Computed values

La2NiZn5 (Cmcm) / r2SCAN / per-atom electron population of the occupied La(5d) states 2.8 / centre of gravity of the occupied La 5d states with respect to the Fermi energy -2.04 eV / per-atom electron population of the occupied La(4f) states 0.2 / centre of gravity of the occupied La 4f states with respect to the Fermi energy -1.28 eV / per-atom electron population of the occupied Ni(3d) states 8.9 / centre of gravity of the occupied Ni 3d states with respect to the Fermi energy -1.53 eV
Pd7Ge2Bi (I4/mmm, No. 139) / r2SCAN / plasma frequency 4.76 eV / root mean square (RMS) electron velocity on the Fermi surface 6.17 ×10⁵ m/s / ρ0 × λ 14.2 ×10⁻¹⁶ Ω m² / smallest principal plasma frequency 4.35 eV / largest intraband plasma frequency 4.95 eV / ρλ product along the best axis 13.2 ×10⁻¹⁶ Ω m²